DFT results

Substitutional Sb on the Te site (next to 3 Ge and 3 Sn) in Sn2GeSeTe2 (P3m1) (1 in every 8 substituted) was studied in PBEsol, where its energy of substitution equals 0.62 eV.